GaAlPAs in Pmm2 (ε_biax = +2.25% in the (100) plane) was studied in DFT-PBEsol, where its maximum first-shell bond length around gallium equals 2.476 Å and its ε_⊥ (normal to the (100) plane) equals -1.200 %.